Simulation summary

Crystal	Symmetry	System	Theory	Remark	Result
trigonal Te	P3_121	substitutional Cl atom, with the pure elements as reservoirs	rev-vdW-DF2 with HSE06 band edges	an unsure finite-size correction; not checked against measurements	defect formation enthalpy with the Fermi energy at midgap -0.40 eV; most stable charge state with the Fermi level at midgap 1 e
rutile GeO2	-	Na interstitial, with the pure elements as reservoirs	r²SCAN with HSE06 band edges	a lower state may be missing; not checked against measurements	defect formation enthalpy with the Fermi energy at midgap 1.29 eV; most stable charge state with the Fermi level at midgap 1 e
wurtzite BeO	P63mc	interstitial Li, with the pure elements as reservoirs	r²SCAN with HSE06 band edges	a lower state may be missing; not checked against measurements	defect formation enthalpy with the Fermi energy at midgap 2.10 eV; most stable charge state with the Fermi level at midgap 1 e
2H-WSe2	P63/mmc	Mo on W's site, with the pure elements as reservoirs	rev-vdW-DF2 with HSE06 band edges	not checked against measurements	defect formation enthalpy with the Fermi energy at midgap -0.41 eV; most stable charge state with the Fermi level at midgap 0.00 e
C	Fd-3m	interstitial Fe, with the pure elements as reservoirs	r²SCAN with HSE06 band edges	a lower state may be missing; not checked against measurements	defect formation enthalpy with the Fermi energy at midgap 15.06 eV; most stable charge state with the Fermi level at midgap 0.00 e
rhombohedral GeTe	-	Mg interstitial, with the pure elements as reservoirs	r²SCAN+rVV10 with HSE06 band edges	a lower state may be missing; not checked against measurements	defect formation enthalpy with the Fermi energy at midgap 0.46 eV; most stable charge state with the Fermi level at midgap 2 e
CuAu-ordered GaAlAs2	P-4m2	Ge on Ga's site, an ordered alloy, with the pure elements as reservoirs	HSE06	not checked against measurements	defect formation enthalpy with the Fermi energy at midgap 1.15 eV; most stable charge state with the Fermi level at midgap 1 e; defect formation energy ΔH_D,q (q = +1, E_F = E_V) 0.22 eV
α-As2Se3	-	Sn-for-As substitution, on the 4e site with 3 Se neighbours at a mean 2.42 Å, with the pure elements as reservoirs	HSE06	not checked against measurements	defect formation enthalpy with the Fermi energy at midgap 0.03 eV; most stable charge state with the Fermi level at midgap -1 e; defect formation energy ΔH_D,q (q = +1, E_F = E_V) -0.53 eV; defect formation energy ΔH_D,q (q = 0, E_F = E_V) 0.22 eV; defect formation energy ΔH_D,q (q = -1, E_F = E_V) 1.06 eV
rutile TiO2	P42/mnm	Zr on Ti's site, with the pure elements as reservoirs	HSE06	a hybrid suits this metal reservoir poorly; not checked against measurements	defect formation enthalpy with the Fermi energy at midgap -0.80 eV; most stable charge state with the Fermi level at midgap 0.00 e; defect formation energy ΔH_D,q (q = 0, E_F = E_V) -0.80 eV
InAl7N8	Cm	interstitial As, an ordered alloy, with the pure elements as reservoirs	HSE06	a lower state may be missing; not checked against measurements	defect formation enthalpy with the Fermi energy at midgap 7.32 eV; most stable charge state with the Fermi level at midgap 0.00 e; defect formation energy ΔH_D,q (q = +3, E_F = E_V) 2.07 eV; defect formation energy ΔH_D,q (q = +1, E_F = E_V) 5.23 eV; defect formation energy ΔH_D,q (q = 0, E_F = E_V) 7.32 eV
ordered inverse spinel SnZn2O4	P4_122	B-for-Zn substitution, on the 4a site with 6 O neighbours at a mean 2.13 Å, with the pure elements as reservoirs	HSE06	not checked against measurements	defect formation enthalpy with the Fermi energy at midgap -1.72 eV; most stable charge state with the Fermi level at midgap 1 e; defect formation energy ΔH_D,q (q = +1, E_F = E_V) -3.39 eV
ZrSiO4	I41/amd	Zn on Zr's site, with the pure elements as reservoirs	HSE06	a hybrid suits this metal reservoir poorly; not checked against measurements	defect formation enthalpy with the Fermi energy at midgap 8.03 eV; most stable charge state with the Fermi level at midgap -2 e; defect formation energy ΔH_D,q (q = 0, E_F = E_V) 12.08 eV; defect formation energy ΔH_D,q (q = -2, E_F = E_V) 14.48 eV
diamond cubic Si	Fd-3m	interstitial Fe, with the pure elements as reservoirs	r²SCAN with HSE06 band edges	a lower state may be missing	defect formation enthalpy with the Fermi energy at midgap 1.52 eV; most stable charge state with the Fermi level at midgap 0.00 e
ferroelectric TaLiO3	-	Al-for-Ta substitution, with the pure elements as reservoirs	r²SCAN with HSE06 band edges	not checked against measurements	defect formation enthalpy with the Fermi energy at midgap 2.81 eV; most stable charge state with the Fermi level at midgap -2 e
zinc-blende GeSi	F-43m	Na on Si's site, with the pure elements as reservoirs	r²SCAN with HSE06 band edges	not checked against measurements	defect formation enthalpy with the Fermi energy at midgap 3.13 eV; most stable charge state with the Fermi level at midgap 0.00 e
sinoite (Si2ON2)	-	B-for-Si substitution, with the pure elements as reservoirs	HSE06	a lower state may be missing; not checked against measurements	defect formation enthalpy with the Fermi energy at midgap 1.45 eV; most stable charge state with the Fermi level at midgap -1 e; defect formation energy ΔH_D,q (q = +1, E_F = E_V) 3.48 eV; defect formation energy ΔH_D,q (q = 0, E_F = E_V) 3.69 eV; defect formation energy ΔH_D,q (q = -1, E_F = E_V) 4.75 eV